WSSe (space group P3̄m1), neutral vacant W site, 24-atom cell | PBE+D3(BJ) | average outward breathing displacement of the defect's nearest neighbours -0.028 angstrom | largest host-atom relaxation distance 0.123 angstrom
AgCuIn2Se4 (space group I-4), neutral Cu-on-Ag antisite, 32-atom cell | PBE | average outward breathing displacement of the defect's nearest neighbours -0.172 angstrom | largest host-atom relaxation distance 0.175 angstrom
In3GaAs4 (space group P-43m), neutral As-on-In antisite, 32-atom cell | PBE | average outward breathing displacement of the defect's nearest neighbours -0.026 angstrom | largest host-atom relaxation distance 0.034 angstrom
Hf₂ZrTiO₈ (space group Cmm2), neutral vacant O site (site 2 of 4), 24-atom cell | PBE | average outward breathing displacement of the defect's nearest neighbours 0.100 angstrom | largest host-atom relaxation distance 0.134 angstrom